The reaction Ru(EtCp)2 → C14H17Ru* + H* (by C-H scission; Ru(EtCp)2 = bis(ethylcyclopentadienyl)ruthenium) at a full inhibitor layer of butanethiol (bound by BuSH → C4H9S* + ½ H2; 5.9 per nm²) on Cu(100) (clean surface) (1.01 nm² supercell) was studied in r2SCAN+rVV10 (remark: not checked against measurements; a surface atom is drawn up, over an unknown barrier; crowded by its periodic images; from a constrained structure, not a true saddle; its electronic state is in doubt), where its ETS − EIS, with the adsorbed state as initial state (IS) equals 4.79 eV.
The reaction Hf(OiPr)4 → Hf(OiPr)3* + OiPr* (Hf(OiPr)4 = tetraisopropoxohafnium) on bare TaN(100) (cubic, distorted) (1.54 nm² supercell) was studied in rev-vdW-DF2//r2SCAN+rVV10 (remark: r2SCAN+rVV10 missed its lab check on barriers; a structure isn't fully relaxed; its electronic state is in doubt; the ideal slab's distortion is peculiar to this cell), where its ETS − EIS, with the adsorbed state as initial state (IS) equals 1.83 eV and its transition-state energy relative to the separated reactants equals -2.25 eV.
Within HSE06-D3(BJ)//r2SCAN+rVV10, the reaction Cl* + Hf(NMe2)4 → NMe2* + HfCl(NMe2)3 (Hf(NMe2)4 = tetrakis(dimethylamido)hafnium) on chlorinated monoclinic HfO2(-111), with 2.3 terminal Cl and 6.9 bridging Cl per nm² (1.31 nm² cell) (remark: r2SCAN+rVV10 missed its lab check on barriers; a lower path may exist; includes the strain of a crowded layer) is found to have an ETS − EIS, with the adsorbed state as initial state (IS) of 1.54 eV and a transition-state energy relative to the separated reactants of 0.62 eV.
Within optB88-vdW//r2SCAN+rVV10, the reaction [C6H5N]H* + Ru(EtCp)2 → [C6H5N]Ru(EtCp)* + EtCpH (Ru(EtCp)2 = bis(ethylcyclopentadienyl)ruthenium) at a full inhibitor layer of aniline (bound by aniline → C6H6N* + ½ H2; 3.0 per nm²) on Rh(111) (clean surface) (0.99 nm² supercell) (remark: not checked against measurements; crowded by its periodic images; its electronic state is in doubt; r2SCAN+rVV10's magnetism here may be an artefact) is found to have an ETS − EIS, with the adsorbed state as initial state (IS) of 2.48 eV.